According to DFT (PBEsol), Al2GaN3 [P-3m1, No. 164] (remark: without LO-TO splitting) has a highest zone-center phonon of 762 cm⁻¹.